DFT results

first intermediate in the aqueous cleavage of the Si-As bond of SiH2(OH)-AsH2 (a cluster model of arsenic-doped silicon) by OH⁻ with N(CH3)4⁺, 3 further explicit waters, etchant at 1 mol/L, its parts already together, associative path; at this point: adduct
functional: ωB97M-V/SMD//B3LYP-D4
Si–As(leaving group) Wiberg bond index: 0.57
IAO charge on the central Si atom: 1.16 e
intrinsic atomic orbital (IAO) charge of the departing arsenic: -0.44 e

second transition state in the aqueous oxidation of the Si-As bond of SiH2(OH)-AsH2 (a cluster model of arsenic-doped silicon) by peracetic acid with HF, 3 further explicit waters, etchant at 1 mol/L, its parts already together, multistep oxidation; at this point: As-O forms, Si-As breaks, O-O breaks and 2 H transfers
functional: ωB97M-V/SMD//B3LYP-D4
Si–As(leaving group) Wiberg bond index: 0.77
IAO charge on the central Si atom: 1.06 e
intrinsic atomic orbital (IAO) charge of the departing arsenic: -0.13 e